DFT results

y-YDS was studied in r2SCAN+rVV10, where its net spin moment equals 0.00 μB/atom.

Sn7WO16 [R-3] was studied in DFT (r2SCAN) (remark: the magnetic order is undecided), where its net spin moment equals 0.07 μB/atom.

Within DFT (r2SCAN), C₁₆O₄₈RhTi₇ [P1̄, triclinic] (remark: the magnetic order is undecided) is found to have a net spin moment of 0.01 μB/atom.

Within DFT (r2SCAN), Fe₄Zn [Fmmm, orthorhombic] (remark: the magnetic order is undecided) is found to have a net spin moment of 2.11 μB/atom.

Within DFT (r2SCAN), AuHf₁₆N₁₆Sc₇ [Fmmm, orthorhombic] is found to have a net spin moment of 0.00 μB/atom.

Within r2SCAN+rVV10, HoNaO₂ [C2/c, monoclinic] (remark: 4f moments left out) is found to have a net spin moment of 0.00 μB/atom.

Within hybrid DFT (HSE06), Hf₂N₄Zr [Cmcm, orthorhombic] is found to have a net spin moment of 0.00 μB/atom.

Ge₃Hf₅ [P6₃/mcm, hexagonal] was studied in r2SCAN+rVV10, where its net spin moment equals 0.00 μB/atom.

Sr6HfO8 [Fm-3m] was studied in DFT (r2SCAN), where its net spin moment equals 0.00 μB/atom.

Within DFT (PBEsol), Ti2AuBe2 [P4/mbm] is found to have a net spin moment of 0.00 μB/atom.

Within r2SCANh, ordered GeTe₀.₇₅S₀.₂₅ [P2/c, monoclinic] is found to have a net spin moment of 0.00 μB/atom.

Li2Cd3O4 [C2/m] was studied in DFT (r2SCAN), where its net spin moment equals 0.00 μB/atom.

Within DFT (r2SCAN), BaPd2As2 [I4/mmm] is found to have a net spin moment of 0.00 μB/atom.

As₄CoLi₂O₂₀Ti₄ [P1, triclinic] was studied in r2SCAN+U (remark: the magnetic order is undecided), where its net spin moment equals 0.10 μB/atom.

Ge₂Pd₈Sb [C2/m, monoclinic] was studied in DFT (r2SCAN), where its net spin moment equals 0.00 μB/atom.

Within hybrid DFT (HSE06), YCrO₄ (yttrium chromate(V)) [I4₁/amd, tetragonal] is found to have a net spin moment of 0.17 μB/atom.

CdNa₂S₄Sn [I4̄, tetragonal] was studied in r2SCAN+rVV10, where its net spin moment equals 0.00 μB/atom.

Hg4ZnS5 [R3m] was studied in r2SCAN+rVV10, where its net spin moment equals 0.00 μB/atom.

Ce2MgSi2 [P4/mbm] was studied in DFT (r2SCAN) (remark: the magnetic order is undecided), where its net spin moment equals 0.39 μB/atom.

In₁₅O₄₀Pb₈Sb [Cm, monoclinic] was studied in DFT (r2SCAN), where its net spin moment equals 0.00 μB/atom.

CoGeNb₄ [P4/mcc, tetragonal] was studied in DFT (r2SCAN), where its net spin moment equals 0.00 μB/atom.

Within DFT (r2SCAN), Co₃Mn₂Th [P6/mmm, hexagonal] is found to have a net spin moment of 1.73 μB/atom.

Within r2SCAN+rVV10, Ag₃BiTe₄ [C2/m, monoclinic] is found to have a net spin moment of 0.00 μB/atom.

Within DFT (r2SCAN), LiO₃Sc₂ [Cmmm, orthorhombic] is found to have a net spin moment of 0.00 μB/atom.

LuGa31O48 [R3] was studied in B3LYP, where its net spin moment equals 0.00 μB/atom.

Within HSE06+D3, SiC₃P₄O₁₂N₈H₂₀ [P1, triclinic] is found to have a net spin moment of 0.00 μB/atom.

Within DFT (r2SCAN), Al₅C₃N [P6₃/mmc, hexagonal] is found to have a net spin moment of 0.00 μB/atom.

ordered InSb₀.₇₅As₀.₂₅ [P4̄3m, cubic] was studied in HSE06+D3, where its net spin moment equals 0.00 μB/atom.

GaPSZn [R3m, rhombohedral] was studied in DFT (r2SCAN), where its net spin moment equals 0.00 μB/atom.

Within r2SCAN+rVV10, Ba₃Cr₂O₈ (barium chromate(V)) [R3̄m, rhombohedral] (remark: the magnetic order is undecided) is found to have a net spin moment of 0.00 μB/atom.

Within DFT (r2SCAN), Cu₂GeHf [P6₃/mmc, hexagonal] is found to have a net spin moment of 0.00 μB/atom.

Within DFT (r2SCAN), O₅SiV₂ [I4₁/amd, tetragonal] is found to have a net spin moment of 0.00 μB/atom.